Computed values

calcium titanium tin oxide Ca$_{2}$Ti$_{2}$SnO$_{8}$ [C2/m], (110) slab, 5.3 Å thick layer; DFT-HSE06 (remark: doubtful: it includes the strain energy of another functional's geometry); surface energy: 0.82 J/m^2